First-principles data

r2SCAN+rVV10 gives a shorted capacitor of polar (Pca21) Hf0.5Zr0.5O2 (001) between Si-ended CoSi2(001) electrodes (16 cation planes thick, ordered alloy, fluorite-type CoSi2 strained to fit the film, abrupt single-domain model, polarization counted from cubic fluorite, planes counted from the interface that the polarization points away from) (remark: not checked against measurements; the electrode is strained by up to 5.1%) an out-of-plane polar cation-anion offset in cation plane 14 of 0.30 Å and an out-of-plane polar cation-anion offset in cation plane 15 of 0.28 Å.

PBEsol gives P on Ta's site in Ta (Im-3m) (remark: not checked against measurements) a formation energy relative to that of P's most stable site of 0.00 eV.

r2SCAN with spin–orbit coupling gives L21 Pd2HfAl (remark: not checked against measurements; the lattice has imaginary phonons at 295 K in one or more functionals) a product ρλ of resistivity and mean free path (constant mean free path) of 11.6 ×10⁻¹⁶ Ω m².

one-shot HSE06 on r2SCAN+rVV10 orbitals and geometries predicts that a (11-20)-cut slab of B4 (wurtzite, P63mc) GaN with 8 cationic layers and vacuum on both sides (clean surface) (remark: this method missed its lab check; the k-mesh can miss a band edge) has an ionisation energy (from the bulk band edge, mean of both faces) of 6.66 eV.

PBEsol predicts that the rock-salt TiN(001) / fcc Al(111) junction (listed from the bottom up, matched at 10:12 surface cells, strained by up to 3%, close-packed rows parallel) (remark: the same calculation in r2SCAN missed its lab check; an idealized interface) has a work of adhesion (between the lower TiN and the upper Al) of 1.21 J/m².

PBEsol predicts that elemental iron (Im-3m, no. 229) ([111] tensile deformation with full transverse and shear relaxation) has a volume change (at 15% tensile strain) of 7.7 %, a volume change (at 17.5% tensile strain) of 9.0 %, a volume change (at 20% tensile strain) of 10.3 % and a volume change (at 22.5% tensile strain) of 11.7 %.

binary-encounter-Bethe (BEB) theory on Hartree-Fock orbitals with an ωB97M-V threshold predicts that gaseous CoCl(OH) (name: chloro(hydroxo)cobalt) (remark: not checked against measurements; Hartree-Fock's electronic state may differ from DFT's) has a total electron-impact ionization cross section at 100 eV of 7.93 Å², a total electron-impact ionization cross section at 200 eV of 6.72 Å², a total electron-impact ionization cross section at 500 eV of 4.24 Å² and a total electron-impact ionization cross section at 1000 eV of 2.67 Å².

optB88-vdW//r2SCAN+rVV10 predicts that the reaction Hf(NEtMe)4 → C12H31HfN4* + H* (by C-H scission, on the surface's metal atoms; Hf(NEtMe)4 = tetrakis(ethylmethylamido)hafnium) on O-precovered W(110) (θ = 0.5 ML, threefold hollows, 2×1 structure) (A = 1.13 nm² per cell) (remark: r2SCAN+rVV10 missed its lab check on barriers; crowded by its periodic images) has an activation barrier (from the adsorbed state) of 0.42 eV and a transition-state energy (relative to the separated reactants) of -2.06 eV.